Simulation summary

Q: What does r2SCAN + spin-orbit coupling give for C₁₀H₈AgClN₂ (No. 15)?
A: The intrinsic thermopower at 900 K is 790 μV K⁻¹.